First-principles data

At the DFT (r2SCAN) level, Ge7Sb [#160] (remark: doubtful: the cell and its end members may not have kept one structure) shows a ΔE_mix vs. R-3m Sb and R-3m Ge of 54.66 meV per atom.